Computed values

- bare ruthenium(0001), reaction Hf(NEtMe)4 → Hf(NEtMe)3* + NEtMe* (Hf(NEtMe)4 = tetrakis(ethylmethylamido)hafnium) at a full inhibitor layer of butanethiol (bound by BuSH → C4H9S* + ½ H2; 5.7 per nm²), less one molecule per cell,, 1.57 nm² slab cell, gas phase at 10 Pa: transition-state theory on optB88-vdW//r2SCAN+rVV10 (remark: not checked against measurements; from a constrained structure, not a true saddle; with estimated vibrations) log10 of the forward rate constant from the adsorbed state (s⁻¹) at 250 °C -38.9
- amorphous InGaZnO4 with a surface OH density of 6.9 nm⁻², W atom (bonded to 6 F, and to O of the surface) of intact adsorbed WF6, surface coverage 0.86 nm⁻²: r2SCAN on r2SCAN+rVV10 geometries (remark: one small patch, and a learned potential made the glass; the surface is metastable, as it has a lower form; a bond of the surface opens; less sure, as electrons probably drifted into a level that the hole pulls down) QTAIM charge of W in the presence of the core hole, including the hole's charge 3.12 e, Bader electron gain ΔN of the adsorbate in response to core ionization (overestimates the transferred charge) 0.59